{"compound": "AlAuH4", "space_group": "Cmmm", "method": "rev-vdW-DF2", "V/N [Å^3/atom]": 11.0}
{"compound": "CeAsS", "space_group": "P4/nmm", "method": "MACE-MPA-0 (machine-learned potential)", "V/N [Å^3/atom]": 21.8}